DFT results

HSE06 on r2SCAN geometries gives an In atom (bonded to 5 O at 2.10 to 2.52 Å) in low-density amorphous structure of InGaZnO₄ at 4.75 grams per cubic centimetre (quenched, defect-free, sample ID 1) (remark: such values missed their lab check, which had only other elements; a learned potential made the glass; the sign means little, as η is near 1) a quadrupole coupling C_Q of ¹¹⁵In of -134 MHz.